compound; symmetry; theory; result
K2UNp2Se6; C2/m, #12; r2SCAN+rVV10; "average volume of potassium atoms by Bader partitioning 22.3 Å^3; average volume of uranium atoms by Bader partitioning 21.1 Å^3; average volume of neptunium atoms by Bader partitioning 22.2 Å^3; average volume of selenium atoms by Bader partitioning 39.6 Å^3"
YMgGe; Pnma, #62; r2SCAN meta-GGA; "average volume of yttrium atoms by Bader partitioning 18.1 Å^3; average volume of magnesium atoms by Bader partitioning 7.5 Å^3; average volume of germanium atoms by Bader partitioning 40.5 Å^3"
MgVGe; P4/nmm, #129; r2SCAN meta-GGA; "average volume of magnesium atoms by Bader partitioning 6.4 Å^3; average volume of vanadium atoms by Bader partitioning 13.4 Å^3; average volume of germanium atoms by Bader partitioning 31.2 Å^3"
Ba8RhP3I4; R-3m, #166; r2SCAN+rVV10; "average volume of barium atoms by Bader partitioning 30.0 Å^3; average volume of rhodium atoms by Bader partitioning 40.5 Å^3; average volume of phosphorus atoms by Bader partitioning 43.2 Å^3; average volume of iodine atoms by Bader partitioning 53.9 Å^3"
La2ScHfP4; P2/m, #10; r2SCAN meta-GGA; "average volume of lanthanum atoms by Bader partitioning 21.4 Å^3; average volume of scandium atoms by Bader partitioning 11.1 Å^3; average volume of hafnium atoms by Bader partitioning 14.1 Å^3; average volume of phosphorus atoms by Bader partitioning 28.0 Å^3"
CoTcO4Br; P-1, #2; r2SCAN+U+rVV10; "average volume of cobalt atoms by Bader partitioning 10.1 Å^3; average volume of technetium atoms by Bader partitioning 11.0 Å^3; average volume of oxygen atoms by Bader partitioning 15.5 Å^3; average volume of bromine atoms by Bader partitioning 31.2 Å^3"
WMo3Se4S4; P3m1, #156; r2SCAN+rVV10; "average volume of tungsten atoms by Bader partitioning 13.9 Å^3; average volume of molybdenum atoms by Bader partitioning 13.0 Å^3; average volume of selenium atoms by Bader partitioning 23.2 Å^3; average volume of sulfur atoms by Bader partitioning 21.6 Å^3"
Ti2Ga; P63/mmc, #194; r2SCAN meta-GGA; "average volume of titanium atoms by Bader partitioning 12.9 Å^3; average volume of gallium atoms by Bader partitioning 22.5 Å^3"